DFT results

3C-carborundum, chromium dopant on a silicon site, 3C polytype, charge +1, spin 1/2, about D2d symmetry, nucleus: Si with 4 C at 1.88 to 1.90 Å, 3.1 Å from the atom with the most spin, mean of 8 alike; HSE06 hybrid DFT (remark: the isotropic part lacks core polarization); eigenvalue of A(²⁹Si) closest to zero -21.7 MHz; intermediate-magnitude principal value of the ²⁹Si hyperfine tensor -22.1 MHz; largest-magnitude principal component of A(²⁹Si) -27.1 MHz
elemental silicon-I, germanium on a lattice site paired with selenium on a lattice site, charge +1, spin 1/2, about C3v symmetry, nucleus: Si with 4 Si at 2.35 to 2.36 Å, 5.78 Å from the atom with the most spin, mean of 3 alike; HSE06 hybrid DFT (remark: probably depends on the cell's size; the isotropic part lacks core polarization); eigenvalue of A(²⁹Si) closest to zero -16.0 MHz; intermediate-magnitude principal value of the ²⁹Si hyperfine tensor -16.1 MHz; largest-magnitude principal component of A(²⁹Si) -17.7 MHz